At the the RPA on the bulk modulus (on r2SCAN's orbitals) level, rhombohedral Sr3(AsO4)2 in R-3m shows a bulk modulus K calculated within the RPA of 91 GPa.